Task: estimate the scalar-relativistic MP2 result for a pair of neutral Zn and Ir atoms in vacuum (lowest electronic state found, relative to the separated-atom limit) (remark: not checked against measurements; lacks spin-orbit coupling, which matters here; less sure, as one determinant describes the pair poorly).
Answer: interaction energy at a separation of 1.3 Å 41.84 eV, interaction energy at a separation of 1.6 Å 9.513 eV and interaction energy at a separation of 1.8 Å 2.366 eV

Q: What does scalar-relativistic ωB97M-V give for an isolated pair of neutral Ca and Ru atoms (lowest electronic state found, relative to the separate atoms) (remark: not checked against measurements)?
A: The interaction energy at a separation of 1.2 Å is 41.01 eV, the interaction energy at a separation of 1.3 Å is 24.59 eV, the interaction energy at a separation of 1.4 Å is 14.14 eV, the interaction energy at a separation of 1.5 Å is 7.656 eV, the interaction energy at a separation of 1.6 Å is 3.826 eV and the interaction energy at a separation of 1.8 Å is 0.717 eV.